1. Ni₅Co (P4/mmm): r²SCAN+SOC orbital moments (spins along c, Co) 0.082 μB, orbital moments (spins along a, Co) 0.069 μB
2. Lu4Hf3O12 (P-1): r²SCAN shifted to the HSE06 gap refractive index at 589 nm (at 45° from c) 2.00, refractive index at 589 nm (at 43° from b) 2.02, refractive index at 589 nm (at 47° from b) 2.04
3. Sc5InGe2 (I4/mcm): r²SCAN states at the Fermi level 0.50 per eV per atom
4. Sc3S (Cmcm): r²SCAN electrons per atom (filled shells, Sc 3d) 2.0, band centre from the Fermi level (filled shells, Sc 3d) -1.33 eV, electrons per atom (filled shells, S 3p) 4.7, band centre from the Fermi level (filled shells, S 3p) -5.53 eV
5. Tm₅As₂O₁₀Cl (C2/m): r²SCAN volume 13.7 Å³ per atom
6. YCo4As2 (P42/mnm): r²SCAN field gradient Vzz (As) -5.73 ×10²¹ V/m², field gradient's asymmetry (As) 0.91, quadrupole coupling size (As) 43.1 MHz, highest NQR line (As) 24.3 MHz
7. In₃Pt₁₂Sb (P4/mmm): r²SCAN mean Bader basin volume (Pt) 17.2 Å³, mean Bader basin volume (In) 12.8 Å³, mean Bader basin volume (Sb) 14.8 Å³
8. Sc3MgN (Cm): r²SCAN formation energy -0.84 eV per atom
9. RbTlGa2Cl8 (R-3): r²SCAN+rVV10 shifted to the HSE06 gap onset of direct absorption at 1 per μm 6.16 eV, computed onset above band gap 0.28 eV, onset of direct absorption at 10 per μm 6.39 eV, direct absorption at 589 nm 0.00 per μm, efficiency of an ideal solar cell 0.5 μm thick by direct absorption 0.0 %
10. bcc sodium: r²SCAN bulk modulus 8 GPa; vs experimental value: bulk modulus = 6.8 GPa (300 K)
11. VS2 (P-6m2): r²SCAN+rVV10 mean Bader charge (V) 1.52 e, mean Bader charge (S) -0.76 e
12. K2TeO2F4 (I4/m): r²SCAN+SOC r2SCAN gap with the coupling 4.16 eV